Formula	Symmetry	Case	Theory	Result
gold thallium sulfide (AuTlS2)	P4/mbm	(100) surface plane, 7.4 Å film	PBEsol	surface energy per unit area 0.15 J m-2
Mg2HgS3	Fdd2	Cd substituting for Hg, 25% Cd	TASK	theoretical maximum gap around the Fermi energy 3.187 eV; theoretical occupied-unoccupied gap 3.187 eV
Hf2ZrIrAu2Al3 (010)	Amm2	17.5 Å film	PBEsol	work function Φ 3.77 eV
RbGaSbH	P3m1	-	r2SCAN	theoretical bandgap 1.04 eV